When MoNi$_{14}$Ge in P4/mmm is calculated with DFT-r2SCAN, the volume is 10.9 Å³/atom.

When Sb$_3$Se$_2$ in R$\bar{3}$m is calculated with r2SCAN+rVV10, the states at the Fermi level per eV per atom of its element (Sb 5s) is 0.15, the states at the Fermi level per eV per atom of its element (Sb 5p) is 0.33 and the states at the Fermi level per eV per atom of its element (Se 4p) is 0.70.

We ran DFT-r2SCAN on BaScPuO6 in P-31c and found that its net magnetic moment is 0.11 μB/atom.

When Na$_2$Rh$_2$GeS$_6$ in C2/m is calculated with DFT-r2SCAN, the electrons per atom (filled shells, Rh 4d) is 7.8, the band centre from the valence band top (filled shells, Rh 4d) is -2.16 eV, the electrons per atom (filled shells, Ge 4s) is 1.3, the band centre from the valence band top (filled shells, Ge 4s) is -8.62 eV, the electrons per atom (filled shells, Ge 4p) is 2.1 and the electrons per atom (filled shells, S 3p) is 4.6.

We ran r2SCAN+U on Sr$_3$Fe$_2$GeO$_9$ in P$\bar{3}$m1 and found that its electrons per atom (filled shells, Fe 3d) is 5.6, its band centre from the Fermi level (filled shells, Fe 3d) is -5.85 eV, its electrons per atom (filled shells, Ge 4s) is 0.5, its band centre from the Fermi level (filled shells, Ge 4s) is -8.08 eV, its electrons per atom (filled shells, Ge 4p) is 0.9 and its band centre from the Fermi level (filled shells, Ge 4p) is -4.90 eV.

When Nb$_8$Mo in I4/mmm is calculated with DFT-r2SCAN, the elastic constant (C11) is 264 GPa, the elastic constant (C12) is 138 GPa, the elastic constant (C13) is 143 GPa, the elastic constant (C33) is 261 GPa, the elastic constant (C44) is 2.6 GPa and the elastic constant (C66) is 7.5 GPa.

When VCoB$_3$ in Cmcm is calculated with DFT-r2SCAN, the elastic constant (C44) is 241 GPa, the elastic constant (C55) is 213 GPa and the elastic constant (C66) is 214 GPa.

When CaAg8Al4 in I4/mmm is calculated with DFT-r2SCAN, the electrons per atom (filled shells, Ag 4d) is 9.8, the band centre from the Fermi level (filled shells, Ag 4d) is -5.37 eV, the electrons per atom (filled shells, Al 3p) is 2.8 and the band centre from the Fermi level (filled shells, Al 3p) is -3.45 eV.

When EuIBr in Pnma is calculated with r2SCAN+rVV10, the bulk modulus is 35 GPa.

We ran DFT-r2SCAN on Ca$_2$ZnGe$_2$ in C2/m and found that its elastic constant (C46) is 3.4 GPa.

We ran DFT-r2SCAN on CaScAsO in Pmma and found that its field gradient Vzz (Ca) is -4.57 ×10²¹ V/m², its field gradient's asymmetry (Ca) is 0.76, its quadrupole coupling size (Ca) is 4.51 MHz, its highest NQR line (Ca) is 0.908 MHz, its field gradient Vzz (Sc) is -9.62 ×10²¹ V/m² and its field gradient's asymmetry (Sc) is 0.12.

When Nb$_3$CrMn$_2$ in P4/mmm is calculated with DFT-r2SCAN, the mean Bader basin volume (Nb) is 14.8 Å³, the mean Bader basin volume (Cr) is 13.7 Å³ and the mean Bader basin volume (Mn) is 14.4 Å³.